(0001)-oriented PbMg2ZrO6 surface (R-3)
functional: r²SCAN
E_surf: 1.08 J m⁻²

(151)-oriented Sc8ThGe2S8 surface (C2)
functional: r²SCAN
E_surf: 0.66 J m⁻²

(0001)-oriented HfCo2 surface (P6_3/mmc)
functional: r²SCAN
E_surf: 2.56 J m⁻²

(010)-oriented HgIn14Ge6S28 surface (P-1)
functional: r²SCAN
E_surf: 0.32 J m⁻²

(101)-oriented NiGe2 surface (Cmce), treated as non-magnetic
functional: r²SCAN
E_surf: 0.81 J m⁻²

(21-31)-oriented BaScSi3 surface (P6/mmm)
functional: r²SCAN+rVV10
E_surf: 0.82 J m⁻²

(011)-oriented ScAl7O12 surface (Pc)
functional: r²SCAN
E_surf: 1.81 J m⁻²

AlN (Cmc21), (010) surface
functional: r²SCAN
E_surf: 2.09 J m⁻²

CsRbSc2O4 (Pc), (10-1) surface, another cut
functional: r²SCAN+rVV10
E_surf: 0.93 J m⁻²

(11-1)-oriented Ca24Mg7PtO32 surface (C2/m)
functional: r²SCAN
E_surf: 1.17 J m⁻²

(102)-oriented BeCoRhO4 surface (P4_122), treated as non-magnetic
functional: r²SCAN
remark: may be polar
E_surf: 1.97 J m⁻²

(001)-oriented β-V2O5 surface
functional: r²SCAN+D4
E_surf: 0.17 J m⁻²

(103)-oriented La3RhC4 surface (Immm)
functional: r²SCAN+rVV10
E_surf: 0.96 J m⁻²

NbMnCo3Si (R3m), (12-32) surface
functional: r²SCAN
E_surf: 2.57 J m⁻²

(021)-oriented BeZnGa2As2Te2 surface (P222_1)
functional: r²SCAN
E_surf: 0.54 J m⁻²

Gd2RuO6 (P-3), (02-21) surface
functional: r²SCAN
remark: perhaps lowered by a distortion
E_surf: 0.84 J m⁻²